DFT results

Within HSE06@PBE, chalcopyrite AgGaS2 (110) (4.1 Å thick) is found to have an ionization potential of 7.15 eV.

Hf1 S1 Se1 (space group P3m1) was studied in LDA, where its volume equals 22.0 Å³/atom.